HfCp(NMe2)3 adsorbed on hydroxylated anatase TiO2(001), with 4.7 terminal OH per nm², coverage 0.78 per nm², reacted: HfC11H24N3 (with H from the surface, on O) by HSE06-D3//r2SCAN+rVV10 (remark: not checked against measurements; the real surface's reconstruction is left out; other products may be lower) → adsorption energy with surface reaction, referenced to the gas-phase molecule (exothermic negative) -1.90 eV
Hf(NEt2)4 adsorbed on amorphous SiO2 with 4.1 OH per nm², coverage 0.34 per nm², reacted: HfC16H41N4 (with H from the surface, on O) by rev-vdW-DF2//r2SCAN+rVV10 (remark: the same calculation in r2SCAN+rVV10 missed its lab check; one small patch, and a learned potential made the glass; the surface is metastable, as it has a lower form; other products may be lower) → adsorption energy with surface reaction, referenced to the gas-phase molecule (exothermic negative) -2.11 eV
(benzene)(1,3-cyclohexadiene)ruthenium adsorbed on W(110), with half a layer of O in threefold hollows (2×1), coverage 0.88 per nm², reacted: split into RuC6H8 (on O and W) and C6H6 (unbound), 6 Ru-C bonds opened by rev-vdW-DF2 (remark: not checked against measurements; other products may be lower) → adsorption energy with surface reaction, referenced to the gas-phase molecule (exothermic negative) -2.21 eV
CF2 on clean C54-TiSi2(001), coverage 0.64 per nm², reacted: split into CF (on Si and Ti) and F (on Ti), 1 C-F bond opened by optB88-vdW (remark: not checked against measurements; the thin slab distorts; the surface is metastable, as it has a lower form; other products may be lower) → adsorption energy with surface reaction, referenced to the gas-phase molecule (exothermic negative) -5.32 eV
hexafluoroacetylacetone (enol) adsorbed on hydroxylated monoclinic HfO2(-111), with 2.3 terminal OH and 2.3 bridging OH per nm², coverage 0.76 per nm², reacted: split into C5HO2F6 (on Hf) and H (on O), 1 O-H bond opened by r2SCAN+rVV10 (remark: not checked against measurements; other products may be lower) → adsorption energy with surface reaction, referenced to the gas-phase molecule (exothermic negative) -2.26 eV
AlHMe2 adsorbed on bare Si(100), with buckled dimers (p(2×2)), coverage 0.85 per nm², reacted: split into AlCH4 (on Si) and CH3 (on Si), 1 Al-C bond opened by ωB97M-V//r2SCAN+rVV10 (remark: the same calculation in r2SCAN+rVV10 missed its lab check; counts from the monomer, though the vapour can be largely dimers; other products may be lower) → adsorption energy with surface reaction, referenced to the gas-phase molecule (exothermic negative) -3.00 eV
SiH3(NEt2) adsorbed on bare α-Al2O3(0001), coverage 0.73 per nm², reacted: split into SiC4H12N (on Al and O) and H (on Al), 1 Si-H bond opened by RPBE-D3//r2SCAN+rVV10 (remark: not checked against measurements; other products may be lower) → adsorption energy with surface reaction, referenced to the gas-phase molecule (exothermic negative) -2.41 eV
F2–graphene adsorption complex (freestanding sheet), coverage 0.77 per nm², reacted: split into 2 × F (on C), 1 F-F bond opened by RPBE-D3//r2SCAN+rVV10 (remark: not checked against measurements; other products may be lower) → adsorption energy with surface reaction, referenced to the gas-phase molecule (exothermic negative) -1.72 eV
H2S adsorbed on bare wurtzite ZnO(10-10), coverage 0.75 per nm², reacted: split into SH (on Zn) and H (on O), 1 S-H bond opened by r2SCAN+rVV10 (remark: not checked against measurements) → adsorption energy with surface reaction, referenced to the gas-phase molecule (exothermic negative) -1.97 eV
H2O2 on unpassivated, bare Cu(111), coverage 1.14 per nm², reacted: split into 2 × OH (on Cu), 1 O-O bond opened by rev-vdW-DF2 (remark: the same calculation in r2SCAN+rVV10 missed its lab check; other products may be lower) → adsorption energy with surface reaction, referenced to the gas-phase molecule (exothermic negative) -3.50 eV
MoO2Cl2 on unpassivated, bare Rh(111), coverage 1.01 per nm², reacted: split into MoO2Cl (on Rh) and Cl (on Rh), 1 Mo-Cl bond opened by vdW-DF2 (remark: the same calculation in r2SCAN+rVV10 missed its lab check; other products may be lower) → adsorption energy with surface reaction, referenced to the gas-phase molecule (exothermic negative) -1.78 eV
AlMe2(OiPr) adsorbed on Ge(100)-(2×1), with one H on each dimer atom, coverage 0.78 per nm², reacted: its O on 1 Ge, its Al on 1 Ge, inserted into a surface bond, and in the surface 1 Ge-Ge bond opened by ωB97M-V//r2SCAN+rVV10 (remark: not checked against measurements; counts from the monomer, though the vapour can be largely dimers; other products may be lower) → adsorption energy with surface reaction, referenced to the gas-phase molecule (exothermic negative) -0.81 eV
tricarbonyl(2,3-dimethylbutadiene)ruthenium adsorbed on bare RuAl(110), coverage 1.00 per nm², reacted: split into RuC8H10O2 (on Al and Ru) and CO (on Ru), 1 Ru-C bond opened by vdW-DF2 (remark: the same calculation in r2SCAN+rVV10 missed its lab check; other products may be lower) → adsorption energy with surface reaction, referenced to the gas-phase molecule (exothermic negative) -1.88 eV
HBr* on bixbyite In2O3(111) fluorinated with 3.4 bridging F per nm², coverage 0.56 per nm², reacted: split into Br (on In) and H (on O), 1 Br-H bond opened by HSE06-D3//r2SCAN+rVV10 (remark: not checked against measurements; other products may be lower) → adsorption energy with surface reaction, referenced to the gas-phase molecule (exothermic negative) -2.07 eV
(3-aminopropyl)triethoxysilane adsorbed on Ru(0001), with a full layer of H in fcc hollows, coverage 0.63 per nm², reacted: SiC9H24NO3 (with H from the surface, unbound) by rev-vdW-DF2 (remark: not checked against measurements; other products may be lower) → adsorption energy with surface reaction, referenced to the gas-phase molecule (exothermic negative) -1.30 eV
Hf(NMe2)4 adsorbed on GaN(0001), with OH on three in four of the top Ga atoms and H2O on the rest, coverage 0.95 per nm², reacted: split into HfC6H19N3 (with H from the surface, on O) and C2H7N (with H from the surface, unbound), 1 Hf-N bond opened by HSE06-D3//r2SCAN+rVV10 (remark: not checked against measurements; the slab has an unscreened polarization field; the surface is metastable, as it has a lower form; other products may be lower) → adsorption energy with surface reaction, referenced to the gas-phase molecule (exothermic negative) -3.33 eV
trifluoroacetylacetone (enol) adsorbed on β-Si3N4(0001) with 6.0 NH2 and 6.0 NH per nm², coverage 0.67 per nm², reacted: split into C5H4O2F3 (unbound) and H (on N), 1 O-H bond opened by ωB97M-V//r2SCAN+rVV10 (remark: not checked against measurements; other products may be lower) → adsorption energy with surface reaction, referenced to the gas-phase molecule (exothermic negative) -0.92 eV
SiMe2Cl2 adsorbed on bare Ir(111), coverage 0.98 per nm², reacted: split into SiC2H6Cl (on Ir) and Cl (on Ir), 1 Si-Cl bond opened by r2SCAN+rVV10 (remark: this method missed its lab check; other products may be lower) → adsorption energy with surface reaction, referenced to the gas-phase molecule (exothermic negative) -1.90 eV
F2/O-terminated TiN(111), O filling the next N layer, one in three O bearing H, coverage 1.08 per nm², reacted: split into 2 × F (on Ti), 1 F-F bond opened by vdW-DF2 (remark: not checked against measurements; an idealized termination) → adsorption energy with surface reaction, referenced to the gas-phase molecule (exothermic negative) -8.53 eV
O2 on an initially clean (100) surface of Si0.5Ge0.5 with tilted (buckled) dimers in a p(2×2) arrangement, coverage 0.82 per nm², reacted: split into O (on Si) and O (on Ge and Si), 1 O-O bond opened by HSE06-D3//r2SCAN+rVV10 (remark: the same calculation in r2SCAN+rVV10 missed its lab check; one random arrangement of the alloy; other products may be lower) → adsorption energy with surface reaction, referenced to the gas-phase molecule (exothermic negative) -7.10 eV
MoO2Cl2 adsorbed at the bare (-111) face of monoclinic ZrO2, coverage 0.75 per nm², reacted: split into MoO2Cl (on O and Zr) and Cl (on Zr), 1 Mo-Cl bond opened by RPBE-D3//r2SCAN+rVV10 (remark: not checked against measurements; other products may be lower) → adsorption energy with surface reaction, referenced to the gas-phase molecule (exothermic negative) -2.26 eV